Simulation summary

[r2SCAN+rVV10] smirnite (Bi2O2(TeO3)), orbitals: Bi O Te: relative Te-p weight at the valence band edge of the isolated layer = 3 %, monolayer CBM Bi(s) fraction = 2 %, Bi p contribution to the monolayer conduction band minimum = 28 %, monolayer CBM O(s) fraction = 10 %, O p contribution to the monolayer conduction band minimum = 13 %, monolayer CBM Te(s) fraction = 0.00 %